| Formula | System | Theory | Remark | ¹⁷O CQ [MHz] |
|---|---|---|---|---|
| rutile tin dioxide | Cr dopant on a Sn site (CrSn), charge +2, spin 1, about C2v symmetry, nucleus: O with 1 Cr at 1.88 Å and 2 Sn at 2.13 to 2.16 Å, 1.88 Å from the atom with the most spin, mean of 4 alike | r2SCAN on HSE06 geometries | the sign means little, as η is near 1 | 3.68 |